Simulation summary

At the PET-OMat-S (machine-learned potential) level, RbCrTe2 (#15) shows a bulk elastic modulus of 10 GPa. At the r2SCAN level, TiNbSi4 (#22) ([010] axis strained uniaxially by -2.4%) shows a lattice constant a of 4.806 Å, a b-axis length of 8.120 Å, a c-axis length of 8.610 Å, a mass density of 5.004 g/cc, a mean NN distance of 2.541 Å and a d_min(Nb–first shell) of 2.582 Å. At the r2SCAN level, Pd7Al (#139) (+1.6% biaxial strain parallel to (001)) shows an out-of-plane strain ε⊥ for the (001) orientation of -2.428 %. At the PBEsol level, Co2PdSi2 (#156) shows an E_f of -0.2 eV per atom. At the CAM-B3LYP level, CsVAs2O7 (#5) (+1.5% biaxial strain parallel to (010)) shows a theoretical band-gap energy of 6.8 eV. At the r2SCAN level, CaV2O5 (#59) (remark: not the ground state) shows an E_f of -2.9 eV per atom. According to PET-OMAD-S (machine-learned potential), SnPb9Si2 (#115) has an elastic stiffness coefficient c44 of 17.01 GPa, a ν_VRH of 0.341, a polycrystalline longitudinal sound velocity of 2.559 km s⁻¹, an aggregate shear-wave velocity VS of 1.258 km s⁻¹ and a θD from the mean sound velocity of 126.6 K. According to PBEsol, NiHgC6N6 (#225) has an E_f of 0.6 eV per atom.